Simulation summary

crystal	symmetry	system	theory	remark	result
BiSbTe3	Pmn21	sheet, 1 layer	TM	-	ionization potential (IP) 5.01 eV
monoclinic La8AgCu2 (110)	C2/m, No. 12	14.8 Å thick film	hybrid DFT (HSE06)	doubtful: it includes the strain energy of another functional's geometry	E_surf 0.89 J/m²
orthorhombic Hf3Ni4Ge2Si2	Immm, No. 71	-	DFT (r2SCAN)	-	formation energy per atom -0.81 eV/atom
cubic BaBi3 (311)	Pm-3m, No. 221	4.6 Å thick film	hybrid DFT (HSE06)	doubtful	work function 2.81 eV
Mg4LaCu	P-62m	Ag substituting for Mg (next to 2 Cu, 2 La and 8 Mg), 1 in 24	DFT (r2SCAN)	-	energy of substitution -0.10 eV
rhombohedral Be2Zn3Se5 (11-20)	R3m, No. 160	5.8 Å thick film	hybrid DFT (HSE06)	-	average nearest-neighbor distance 2.294 angstrom; separation of the film's two opposite outermost atomic planes 4.389 angstrom; closest atom–atom distance 2.151 angstrom
monoclinic K2IrCl2Br4 (001)	C2/m, No. 12	17.5 Å thick film	DFT-PBEsol	-	magnetization M 0.11 μB/atom
tetragonal MgLaCu2Al	I-4m2, No. 119	Zr on the La site (ZrLa), on 1 of 5 sublattice sites	r2SCAN+rVV10	-	mean density of states in a window of roughly ±0.4 eV centred on EF 0.688 states/eV per atom
TiCuGeSi	P4/nmm	(100) surface, 3.6 Å film	hybrid DFT (HSE06)	doubtful	work function 4.01 eV
orthorhombic TiTe	Pnma, No. 62	P on the Te site (PTe), on 1 of 16 sublattice sites	PBEsol+DMFT	-	largest persistent d-electron local moment in the paramagnet 0.397 μ_B; maximum equal-time d-shell moment 1.739 μ_B
tetragonal FeNiZn2 (110)	P4/mmm, No. 123	7.4 Å thick film	HSE12s	-	magnetization M 0.90 μB/atom
trigonal ScIn4GaN6	P3, No. 143	neutral Ga antisite on the In site (GaIn) (site 1 of 2), supercell size: 36 atoms	HSEsol	-	calculated maximum gap around the Fermi energy 1.879 eV; calculated highest occupied to lowest unoccupied eigenvalue gap 1.879 eV
monoclinic Sc2Pd2Ge (100)	C2/c, No. 15	8.5 Å thick film	DFT (r2SCAN)	-	E_surf 1.56 J/m²
rhombohedral Ag3Ga2	R-3, No. 148	-	DFT (LDA)	doubtful: it includes the strain energy of another functional's geometry	formation energy per atom 0.04 eV/atom
tetragonal Zr5NiPt2	P-4m2, No. 115	-	vdW-DF3-opt1	-	mean density of states in a window of roughly ±0.4 eV centred on EF 0.923 states/eV per atom
cubic TiCoNiZn (110)	F-43m, No. 216	4.1 Å thick film	DFT (LDA)	doubtful: it includes the strain energy of another functional's geometry	E_surf 2.17 J/m²